Calculations on Mn₃BaO₄ (No. 31) with r²SCAN+U yield a ρ of 4.93 g/cc and a ΔE vs. competing phases of 51 meV per atom.